Relaxed structures from a DFT study of EtSH adsorbed on AlN(0001), with OH on three in four of the top Al atoms and H2O on the rest

They can include metastable forms and reference structures, such as a clean host or a free molecule. Learned potentials proposed many of the starting structures, and made any amorphous part.

A slab (Al48C2H30N48O12S), relaxed in r2SCAN+rVV10 with the first 57 atoms held:
141
Lattice="10.7517 0 0 -5.3759 9.3113 0 0 0 32" pbc="T T F"
H 1.787 0.009 5.001
H -0.886 1.552 5
H 1.787 3.095 5.001
H 7.163 3.113 5
H 4.49 4.656 5.001
H 1.786 6.216 5.001
H 7.163 6.199 5.001
H -0.886 7.76 5.001
H 1.787 9.302 5.001
N 7.169 0.002 6.023
N 4.48 1.552 6.023
N 9.854 1.552 6.022
N 1.793 3.105 6.023
N 7.169 3.102 6.023
N -0.896 4.656 6.023
N 4.478 4.656 6.023
N -3.583 6.209 6.023
N 1.793 6.206 6.023
N -0.898 7.76 6.023
N 4.48 7.759 6.023
N -3.583 9.31 6.023
Al 3.62 0.064 6.588
Al 0.896 1.552 6.617
Al 6.199 1.552 6.587
Al 3.621 3.04 6.587
Al -1.756 3.167 6.588
Al 0.823 4.655 6.587
Al 6.272 4.655 6.618
Al -1.755 6.144 6.587
Al 3.62 6.271 6.587
Al 0.896 7.76 6.617
Al 6.199 7.759 6.587
Al 3.621 9.248 6.588
N 3.584 0 8.482
N 8.96 0 8.482
N 0.896 1.552 8.482
N 6.272 1.552 8.482
N -1.792 3.104 8.482
N 3.584 3.104 8.482
N 0.896 4.656 8.482
N 6.272 4.656 8.482
N -1.792 6.207 8.482
N 3.584 6.207 8.482
N -4.48 7.759 8.482
N 0.896 7.759 8.482
Al 1.792 0 9.071
Al 7.168 0 9.071
Al -0.896 1.552 9.071
Al 4.48 1.552 9.071
Al 1.792 3.104 9.071
Al 7.168 3.104 9.071
Al -0.896 4.656 9.071
Al 4.48 4.656 9.071
Al -3.584 6.207 9.071
Al 1.792 6.207 9.071
Al -0.896 7.759 9.071
Al 4.48 7.759 9.071
N 1.782 0.009 10.946
N 9.849 1.554 10.942
N 7.16 3.11 10.948
N -3.577 6.198 10.946
N 4.484 7.752 10.943
N 4.481 1.554 10.952
N 1.794 3.11 10.961
N -0.884 4.65 10.957
N 4.484 4.654 10.955
N 1.786 6.209 10.966
N -0.895 7.762 10.957
N 1.79 9.305 10.955
Al 3.575 0.01 11.545
Al 6.276 7.749 11.546
Al 0.881 1.566 11.558
Al 6.274 1.556 11.564
Al 3.589 3.104 11.585
Al 8.951 3.107 11.567
Al 0.899 4.655 11.608
Al 6.272 4.658 11.586
Al -1.785 6.194 11.562
Al 3.588 6.205 11.57
Al 0.894 7.759 11.577
Al 3.593 9.303 11.55
N 3.549 0.008 13.425
N 6.28 1.543 13.445
N 0.86 1.565 13.427
N 8.936 3.105 13.435
N -1.767 6.196 13.439
N 3.591 6.21 13.442
N -4.459 7.75 13.415
N 3.593 9.287 13.422
N 3.602 3.091 13.473
N 0.909 4.656 13.522
N 6.277 4.672 13.466
N 0.877 7.772 13.482
Al 1.753 0.011 13.96
Al 7.188 0.007 14.002
Al 9.815 1.552 14.041
Al -0.926 7.764 13.979
Al 4.489 1.526 14.068
Al 1.802 3.073 14.093
Al 7.153 3.107 14.088
Al -0.911 4.627 14.101
Al 4.483 4.666 14.082
Al -3.563 6.216 14.066
Al 1.814 6.226 14.086
Al 4.505 7.75 14.054
O 1.527 0.071 15.793
O 4.567 1.14 15.791
O 9.572 1.429 15.779
O 1.821 2.7 15.813
O 6.882 3.042 15.821
O -1.178 4.412 15.814
O 4.359 4.785 15.829
O -3.392 6.449 15.815
O 1.961 6.511 15.826
O -1.146 7.885 15.812
O 4.723 7.896 15.802
O 2.047 9.174 15.837
H -4.718 8.905 16.021
H 8.259 0.371 16.079
H 1.521 1.039 16.063
H -2.033 7.471 16.052
H 2.145 8.201 16.067
H -1.09 8.872 16.055
H -1.101 2.288 16.217
H 2.732 6.051 16.196
H 5.017 7.073 16.215
H 5.317 1.542 16.25
H 2.57 3.048 16.31
H 5.061 4.316 16.297
H -3.012 5.676 16.251
H 7.633 3.309 16.359
H -0.801 4.948 16.531
H 0.776 6.251 17.46
H 0.626 3.611 17.806
H 2.825 4.758 18.206
S -0.012 5.835 18.478
C 0.79 4.208 18.704
C 2.27 4.3 19.028
H 2.682 3.3 19.19
H 0.238 3.743 19.521
H 2.445 4.894 19.925

A slab (Al48C2H30N48O12S), relaxed in r2SCAN+rVV10 with the first 57 atoms held:
141
Lattice="10.7517 0 0 -5.3759 9.3113 0 0 0 32" pbc="T T F"
H 1.787 0.009 5.001
H -0.886 1.552 5
H 1.787 3.095 5.001
H 7.163 3.113 5
H 4.49 4.656 5.001
H 1.786 6.216 5.001
H 7.163 6.199 5.001
H -0.886 7.76 5.001
H 1.787 9.302 5.001
N 7.169 0.002 6.023
N 4.48 1.552 6.023
N 9.854 1.552 6.022
N 1.793 3.105 6.023
N 7.169 3.102 6.023
N -0.896 4.656 6.023
N 4.478 4.656 6.023
N -3.583 6.209 6.023
N 1.793 6.206 6.023
N -0.898 7.76 6.023
N 4.48 7.759 6.023
N -3.583 9.31 6.023
Al 3.62 0.064 6.588
Al 0.896 1.552 6.617
Al 6.199 1.552 6.587
Al 3.621 3.04 6.587
Al -1.756 3.167 6.588
Al 0.823 4.655 6.587
Al 6.272 4.655 6.618
Al -1.755 6.144 6.587
Al 3.62 6.271 6.587
Al 0.896 7.76 6.617
Al 6.199 7.759 6.587
Al 3.621 9.248 6.588
N 3.584 0 8.482
N 8.96 0 8.482
N 0.896 1.552 8.482
N 6.272 1.552 8.482
N -1.792 3.104 8.482
N 3.584 3.104 8.482
N 0.896 4.656 8.482
N 6.272 4.656 8.482
N -1.792 6.207 8.482
N 3.584 6.207 8.482
N -4.48 7.759 8.482
N 0.896 7.759 8.482
Al 1.792 0 9.071
Al 7.168 0 9.071
Al -0.896 1.552 9.071
Al 4.48 1.552 9.071
Al 1.792 3.104 9.071
Al 7.168 3.104 9.071
Al -0.896 4.656 9.071
Al 4.48 4.656 9.071
Al -3.584 6.207 9.071
Al 1.792 6.207 9.071
Al -0.896 7.759 9.071
Al 4.48 7.759 9.071
N 1.783 0.009 10.948
N 9.848 1.557 10.945
N 7.172 6.198 10.945
N 4.485 7.755 10.945
N 4.485 1.554 10.956
N 1.798 3.104 10.957
N 7.16 3.108 10.951
N -0.883 4.65 10.953
N 4.481 4.654 10.954
N 1.788 6.212 10.96
N -0.896 7.761 10.955
N 1.79 9.305 10.959
Al 3.577 0.01 11.548
Al -4.475 7.75 11.548
Al 0.881 1.565 11.559
Al 6.276 1.556 11.575
Al 3.591 3.102 11.589
Al 8.95 3.111 11.572
Al 0.905 4.653 11.592
Al 6.268 4.657 11.583
Al -1.787 6.193 11.557
Al 3.587 6.207 11.57
Al 0.892 7.757 11.573
Al 3.593 9.306 11.553
N 3.553 0.006 13.43
N 0.856 1.563 13.428
N 8.935 3.12 13.445
N -1.773 6.19 13.429
N 3.587 6.217 13.444
N -4.458 7.75 13.422
N 3.594 9.293 13.427
N 6.289 1.541 13.466
N 3.605 3.088 13.478
N 0.927 4.651 13.488
N 6.266 4.672 13.457
N 0.87 7.766 13.474
Al 1.756 0.013 13.962
Al 9.81 1.561 14.048
Al -0.932 7.755 13.981
Al 1.811 9.303 13.999
Al 4.492 1.525 14.087
Al 1.802 3.071 14.087
Al 7.151 3.123 14.096
Al -0.884 4.636 14.084
Al 4.477 4.669 14.084
Al -3.567 6.205 14.056
Al 1.809 6.217 14.074
Al 4.505 7.754 14.054
O 1.513 0.073 15.796
O 4.501 1.107 15.801
O 9.536 1.481 15.782
O 1.798 2.711 15.812
O 6.86 3.29 15.811
O -0.898 4.52 15.827
O 4.357 4.808 15.83
O -3.383 6.38 15.814
O 1.875 6.477 15.825
O -1.206 7.798 15.804
O 4.701 7.907 15.807
O 2.004 9.072 15.83
H -2.075 7.298 16.018
H 2.025 8.066 16.029
H -4.731 8.906 16.022
H 8.222 0.194 16.123
H 1.507 1.043 16.063
H -1.207 8.757 16.094
H -1.095 2.35 16.194
H -3.17 5.535 16.234
H 2.614 6.011 16.244
H 4.947 7.068 16.22
H 2.542 3.057 16.316
H 5.085 4.337 16.261
H -0.141 4.897 16.285
H 5.159 1.529 16.361
H 7.242 2.714 16.488
H -1.928 3.935 17.876
H 6.451 4.648 18.249
H 8.764 1.387 18.395
S 7.631 2.021 18.743
C 8.32 3.718 18.82
C 7.182 4.693 19.058
H -3.182 5.712 19.102
H -1.706 3.757 19.631
H 6.666 4.484 19.997

A slab (Al48C2H30N48O12S), relaxed in r2SCAN+rVV10 with the first 57 atoms held:
141
Lattice="10.7517 0 0 -5.3759 9.3113 0 0 0 32" pbc="T T F"
H 1.787 0.009 5.001
H -0.886 1.552 5
H 1.787 3.095 5.001
H 7.163 3.113 5
H 4.49 4.656 5.001
H 1.786 6.216 5.001
H 7.163 6.199 5.001
H -0.886 7.76 5.001
H 1.787 9.302 5.001
N 7.169 0.002 6.023
N 4.48 1.552 6.023
N 9.854 1.552 6.022
N 1.793 3.105 6.023
N 7.169 3.102 6.023
N -0.896 4.656 6.023
N 4.478 4.656 6.023
N -3.583 6.209 6.023
N 1.793 6.206 6.023
N -0.898 7.76 6.023
N 4.48 7.759 6.023
N -3.583 9.31 6.023
Al 3.62 0.064 6.588
Al 0.896 1.552 6.617
Al 6.199 1.552 6.587
Al 3.621 3.04 6.587
Al -1.756 3.167 6.588
Al 0.823 4.655 6.587
Al 6.272 4.655 6.618
Al -1.755 6.144 6.587
Al 3.62 6.271 6.587
Al 0.896 7.76 6.617
Al 6.199 7.759 6.587
Al 3.621 9.248 6.588
N 3.584 0 8.482
N 8.96 0 8.482
N 0.896 1.552 8.482
N 6.272 1.552 8.482
N -1.792 3.104 8.482
N 3.584 3.104 8.482
N 0.896 4.656 8.482
N 6.272 4.656 8.482
N -1.792 6.207 8.482
N 3.584 6.207 8.482
N -4.48 7.759 8.482
N 0.896 7.759 8.482
Al 1.792 0 9.071
Al 7.168 0 9.071
Al -0.896 1.552 9.071
Al 4.48 1.552 9.071
Al 1.792 3.104 9.071
Al 7.168 3.104 9.071
Al -0.896 4.656 9.071
Al 4.48 4.656 9.071
Al -3.584 6.207 9.071
Al 1.792 6.207 9.071
Al -0.896 7.759 9.071
Al 4.48 7.759 9.071
N 1.782 0.008 10.947
N 9.847 1.557 10.946
N 7.171 6.197 10.945
N 4.484 7.754 10.945
N 4.485 1.554 10.955
N 1.798 3.104 10.956
N 7.161 3.109 10.952
N -0.884 4.65 10.954
N 4.481 4.654 10.954
N 1.788 6.212 10.96
N -0.896 7.761 10.955
N 1.789 9.305 10.957
Al 3.577 0.01 11.547
Al 6.276 7.749 11.547
Al 0.881 1.565 11.557
Al 6.277 1.556 11.575
Al 3.591 3.103 11.587
Al 8.95 3.112 11.575
Al 0.905 4.653 11.591
Al 6.268 4.656 11.585
Al -1.788 6.194 11.556
Al 3.587 6.206 11.57
Al 0.892 7.757 11.574
Al 3.591 9.305 11.552
N 3.552 0.006 13.428
N 0.857 1.562 13.426
N -1.774 6.192 13.429
N 3.587 6.216 13.445
N -4.459 7.749 13.419
N 3.591 9.291 13.424
N 6.29 1.542 13.465
N 3.604 3.088 13.475
N 8.938 3.123 13.452
N 0.927 4.65 13.486
N 6.266 4.668 13.462
N 0.87 7.766 13.476
Al 1.755 0.011 13.961
Al 9.812 1.558 14.042
Al -0.933 7.757 13.981
Al 1.81 9.305 14.002
Al 4.49 1.525 14.081
Al 1.803 3.071 14.083
Al 7.153 3.121 14.103
Al -0.881 4.642 14.085
Al 4.476 4.668 14.086
Al -3.568 6.205 14.057
Al 1.808 6.217 14.075
Al 4.504 7.753 14.053
O 1.513 0.067 15.794
O 4.51 1.123 15.797
O 9.534 1.448 15.771
O 1.801 2.702 15.807
O 6.869 3.256 15.822
O -0.871 4.569 15.833
O 4.349 4.802 15.83
O -3.391 6.395 15.811
O 1.861 6.465 15.827
O -1.205 7.805 15.804
O 4.699 7.904 15.805
O 2.006 9.082 15.835
H -2.073 7.307 16.024
H 2.024 8.082 16.042
H -4.731 8.898 16.019
H 8.23 0.202 16.122
H 1.507 1.036 16.061
H -1.201 8.76 16.099
H -1.092 2.285 16.235
H 2.597 5.996 16.248
H 4.939 7.065 16.222
H 5.19 1.558 16.323
H 2.554 3.034 16.307
H 5.068 4.347 16.29
H -0.126 5.009 16.257
H 7.538 5.558 16.258
H 7.411 2.841 16.506
H -1.667 3.885 17.653
H 0.745 3.389 18.136
H -0.709 1.351 18.276
S 8.531 3.19 18.675
C -0.767 2.139 19.028
C 0.526 2.929 19.101
H 1.36 2.268 19.351
H 0.465 3.714 19.855
H 9.753 1.667 19.984

A slab (Al48C2H30N48O12S), relaxed in r2SCAN+rVV10 with the first 57 atoms held:
141
Lattice="10.7517 0 0 -5.3759 9.3113 0 0 0 32" pbc="T T F"
H 1.787 0.009 5.001
H -0.886 1.552 5
H 1.787 3.095 5.001
H 7.163 3.113 5
H 4.49 4.656 5.001
H 1.786 6.216 5.001
H 7.163 6.199 5.001
H -0.886 7.76 5.001
H 1.787 9.302 5.001
N 7.169 0.002 6.023
N 4.48 1.552 6.023
N 9.854 1.552 6.022
N 1.793 3.105 6.023
N 7.169 3.102 6.023
N -0.896 4.656 6.023
N 4.478 4.656 6.023
N -3.583 6.209 6.023
N 1.793 6.206 6.023
N -0.898 7.76 6.023
N 4.48 7.759 6.023
N -3.583 9.31 6.023
Al 3.62 0.064 6.588
Al 0.896 1.552 6.617
Al 6.199 1.552 6.587
Al 3.621 3.04 6.587
Al -1.756 3.167 6.588
Al 0.823 4.655 6.587
Al 6.272 4.655 6.618
Al -1.755 6.144 6.587
Al 3.62 6.271 6.587
Al 0.896 7.76 6.617
Al 6.199 7.759 6.587
Al 3.621 9.248 6.588
N 3.584 0 8.482
N 8.96 0 8.482
N 0.896 1.552 8.482
N 6.272 1.552 8.482
N -1.792 3.104 8.482
N 3.584 3.104 8.482
N 0.896 4.656 8.482
N 6.272 4.656 8.482
N -1.792 6.207 8.482
N 3.584 6.207 8.482
N -4.48 7.759 8.482
N 0.896 7.759 8.482
Al 1.792 0 9.071
Al 7.168 0 9.071
Al -0.896 1.552 9.071
Al 4.48 1.552 9.071
Al 1.792 3.104 9.071
Al 7.168 3.104 9.071
Al -0.896 4.656 9.071
Al 4.48 4.656 9.071
Al -3.584 6.207 9.071
Al 1.792 6.207 9.071
Al -0.896 7.759 9.071
Al 4.48 7.759 9.071
N 1.782 0.009 10.947
N 9.848 1.555 10.944
N 7.16 3.109 10.949
N -3.579 6.197 10.946
N 4.484 7.754 10.946
N 4.484 1.554 10.954
N 1.796 3.107 10.959
N -0.883 4.65 10.955
N 4.483 4.655 10.954
N 1.787 6.21 10.963
N -0.896 7.762 10.955
N 1.791 9.305 10.957
Al 3.576 0.01 11.545
Al 6.276 7.748 11.547
Al 0.881 1.566 11.558
Al 6.276 1.555 11.568
Al 3.59 3.104 11.586
Al 8.951 3.11 11.569
Al 0.902 4.653 11.601
Al 6.27 4.657 11.585
Al -1.786 6.194 11.558
Al 3.587 6.206 11.57
Al 0.893 7.758 11.574
Al 3.593 9.306 11.555
N 3.551 0.008 13.426
N 0.86 1.565 13.428
N 8.937 3.114 13.438
N -1.77 6.195 13.431
N 3.589 6.215 13.445
N -4.459 7.747 13.419
N 3.594 9.294 13.431
N 6.286 1.541 13.453
N 3.604 3.092 13.473
N 0.92 4.651 13.507
N 6.272 4.668 13.464
N 0.873 7.77 13.475
Al 1.755 0.011 13.958
Al 9.815 1.561 14.048
Al -0.93 7.761 13.979
Al 1.811 9.31 14.006
Al 4.491 1.527 14.071
Al 1.806 3.072 14.091
Al 7.156 3.115 14.091
Al -0.896 4.635 14.092
Al 4.481 4.669 14.085
Al -3.563 6.207 14.062
Al 1.81 6.222 14.079
Al 4.504 7.752 14.055
O 1.507 0.045 15.791
O 4.524 1.167 15.796
O 9.583 1.496 15.789
O 1.847 2.716 15.823
O 6.891 3.151 15.826
O -1.045 4.464 15.818
O 4.374 4.806 15.828
O -3.371 6.404 15.816
O 1.895 6.522 15.819
O -1.196 7.829 15.803
O 4.716 7.906 15.807
O 2.003 9.078 15.835
H -2.076 7.353 16.02
H 2.02 8.059 16.023
H -4.74 8.862 16.009
H 8.22 0.183 16.141
H 1.485 1.004 16.07
H -1.175 8.783 16.099
H -0.993 2.36 16.19
H 2.696 2.902 16.242
H -3.065 5.585 16.231
H 4.938 7.065 16.23
H 5.255 1.584 16.27
H 5.092 4.367 16.302
H 2.605 6.042 16.268
H 7.643 2.928 16.379
H -0.487 4.931 16.455
H 1.213 4.037 17.47
H 0.675 1.667 18.221
H -1.238 3.307 18.285
S 0.724 4.665 18.559
C -0.433 3.333 19.023
C 0.23 1.977 19.168
H -0.504 1.221 19.457
H 1.019 2.006 19.92
H -0.87 3.663 19.967
